Calculated properties

α-cristobalite SiO2(101) with 4.9 single silanols per nm², C atom (in C12H21O5Ti; bonded to 3 C and Ti; C-C 1.38 to 1.52 Å, C-Ti 2.65 Å; one of 2 alike) of the adsorbed product of the step O-Ti(C5Me5)(OMe)2* + O3 → O-Ti(OMe)2(C5Me5O3)* (earlier: Ti(C5Me5)(OMe)3 binds at O-H and loses OMe as MeOH), coverage 0.61 per nm²
functional: r2SCAN ΔSCF on r2SCAN+rVV10 geometries
remark: not checked against measurements; the product may have lower forms
core-level C 1s binding-energy shift (relative to C bonded to 3 C and Ti in gaseous Ti(C5Me5)(OMe)3): 0.36 eV
initial-state part of the C 1s shift (relative to C bonded to 3 C and Ti in gaseous Ti(C5Me5)(OMe)3): 1.22 eV
final-state (screening) part of the C 1s shift (relative to C bonded to 3 C and Ti in gaseous Ti(C5Me5)(OMe)3): -0.86 eV

hydroxylated ($\bar{1}$11) surface of monoclinic ZrO$_2$ with 4.5 bridging OH groups per nm², C atom (in C3H9NOZr; bonded to 3 H and N) of the adsorbed product of the step (O)2Zr(NEtMe)2* + H2O → (O)2Zr(NEtMe)(OH)* + HNEtMe (earlier: Zr(NEtMe)4 binds at O-H and loses NEtMe as HNEtMe, then the grafted group loses NEtMe as HNEtMe to another O-H), coverage 0.75 per nm²
functional: r2SCAN ΔSCF on r2SCAN+rVV10 geometries
remark: not checked against measurements; the product may have lower forms
ΔE$_B$(C 1s) referenced to the mean of 4 C atoms bonded to 3 H and N in gas-phase TEMAZ: -0.49 eV
initial-state part of the C 1s shift (relative to C bonded to 3 H and N in gaseous Zr(NEtMe)4, a mean over 4 such atoms): 0.08 eV
final-state (screening) part of the C 1s shift (relative to C bonded to 3 H and N in gaseous Zr(NEtMe)4, a mean over 4 such atoms): -0.57 eV

β-Si$_3$N$_4$(0001) surface with 6.0 NH$_2$ and 6.0 NH groups per nm², C atom (in C4H12HfN2; bonded to 3 H and N; one of 4 alike) of the adsorbed product of the step N-H* + N-Hf(NMe2)3* → (N)2Hf(NMe2)2* + HNMe2 (earlier: Hf(NMe2)4 binds at N-H and loses NMe2 as HNMe2), coverage 0.67 per nm²
functional: PBEsol ΔSCF on r2SCAN+rVV10 geometries
remark: not checked against measurements; the product may have lower forms
core-level shift of C 1s, referenced to C bonded to 3 H and N in isolated Hf(NMe2)4, mean of 8 such atoms: -1.16 eV

fluorine-terminated m-HfO$_2$(001) with a bridging F density of 7.6 nm⁻², C atom (bonded to 3 H and N; one of 2 alike) of intact adsorbed HNMe2, coverage 0.95 per nm²
functional: r2SCAN ΔSCF on r2SCAN+rVV10 geometries
remark: not checked against measurements; one of several forms of this termination; the surface is metastable, as it has a lower form
C 1s core-level shift (CLS) vs. C bonded to 3 H and N in gas-phase HNMe2: 0.06 eV
initial-state part of the C 1s shift (relative to C bonded to 3 H and N in gaseous HNMe2): 1.32 eV
final-state (screening) part of the C 1s shift (relative to C bonded to 3 H and N in gaseous HNMe2): -1.26 eV